Computed values

Calculations on MnRh₄Zn₃ (Pmmm, No. 47) with DFT-PBEsol yield a resistivity at room temperature with current parallel to a of 9.6 μΩ·cm, a 300 K resistivity in the b direction of 13 μΩ·cm and a c-axis resistivity at room temperature of 19 μΩ·cm.
Calculations on AlBiGa₂Se₆ (C2/c, No. 15) with r2SCAN+rVV10 yield a phonon contribution to the Helmholtz free energy (T = 50 K) of 28 meV/atom, a phonon contribution to the Helmholtz free energy (T = 100 K) of 22 meV/atom, a phonon contribution to the Helmholtz free energy (T = 200 K) of -2 meV/atom, a phonon contribution to the Helmholtz free energy (T = 298 K) of -37 meV/atom, a phonon contribution to the Helmholtz free energy (T = 600 K) of -186 meV/atom and a phonon contribution to the Helmholtz free energy (T = 1000 K) of -444 meV/atom.
Calculations on cubic antiperovskite BrK₃O with hybrid DFT (HSE06) yield an electronic contribution to the dielectric constant of 2.59, a refractive index n of 1.61, a birefringence of 0.000, a R (below E_g) of 0.055 and an α_el of 11.3 Å³ per formula unit.
Calculations on Cu₂HgSeSnTe₃ (Cm, No. 8) with HSE06 + SOC yield a σ/τ at zero doping and T = 300 K of 0.037 ×10¹⁸ per Ω m s, a σ/τ at zero doping and T = 600 K of 0.52 ×10¹⁸ per Ω m s and a σ/τ at zero doping and T = 900 K of 1.6 ×10¹⁸ per Ω m s.